O interstitial in amorphous Ga-Zn-O (Ga:Zn = 1:1) (site with a peroxide configuration at q = 0, O–Ga = 1.88 Å and O–Zn = 1.99 Å on one O, O–Zn = 1.98 and 1.98 Å on the other) was studied in r²SCAN (remark: a learned potential made the glass; not checked against measurements, and a related check on crystals missed; the RPA puts such levels lower in energy; one site in one model), where its (0/−2) transition level below the conduction band equals 0.78 eV.